## monoclinic Ca<sub>4</sub>Si<sub>2</sub>SeS<sub>7</sub> in Pm
r2SCAN+D3(BJ) results
remark: doubtful: it includes the strain energy of another functional's geometry
formation energy referenced to the Ama2 phases of Ca<sub>2</sub>SiS<sub>4</sub> and Ca<sub>2</sub>SiSe<sub>4</sub>: 13.63 meV per atom